Computed values

Task: estimate the r²SCAN result for MgP2Zn2 (space group P-3m1).
Answer: calculated Kane energy of the transition across the least direct gap 0.00 eV

Task: estimate the r²SCAN result for RaHgTeS (space group Cmc21).
Answer: calculated Kane energy of the transition across the least direct gap 3.02 eV and calculated height of the onset of absorption above the band gap 0.05 eV

Task: estimate the r²SCAN result for AgLaOTe (space group P4/nmm).
Answer: calculated Kane energy of the transition across the least direct gap 3.62 eV and calculated height of the onset of absorption above the band gap 0.10 eV

Task: estimate the r2SCAN+rVV10 result for GaBr2 (space group Pnna).
Answer: calculated Kane energy of the transition across the least direct gap 0.00 eV

Q: What does r2SCAN+rVV10 give for thoreaulite (O6SnTa2)?
A: The calculated Kane energy of the transition across the least direct gap is 0.00 eV.

Task: estimate the r2SCAN+rVV10 result for As2Au3Cs3 (space group R-3m).
Answer: calculated Kane energy of the transition across the least direct gap 1.03 eV and calculated height of the onset of absorption above the band gap 0.14 eV

Q: What does r²SCAN give for ordered Ba0.5Ca0.5Nb2O4 (space group P21/m) (gap: HSE06, wavelength: 589, thickness: 500)?
A: The calculated Kane energy of the transition across the least direct gap is 0.27 eV.

Q: What does r²SCAN give for As8O4 (space group I-42m)?
A: The calculated Kane energy of the transition across the least direct gap is 0.00 eV.

Q: What does r²SCAN give for K6CdO4 (space group P63mc)?
A: The calculated Kane energy of the transition across the least direct gap is 2.44 eV.

Task: estimate the r²SCAN result for CdSnSCl2 (space group Cmcm) (gap: HSE06, wavelength: 589, thickness: 500).
Answer: calculated Kane energy of the transition across the least direct gap 0.09 eV

Q: What does r²SCAN give for NaCl-type strontium telluride?
A: The calculated Kane energy of the transition across the least direct gap is 4.77 eV.

Task: estimate the r2SCAN+rVV10 result for Cs2CrCl6 (space group I4/mmm) (gap: HSE06, wavelength: 589, thickness: 500).
Answer: calculated Kane energy of the transition across the least direct gap 0.00 eV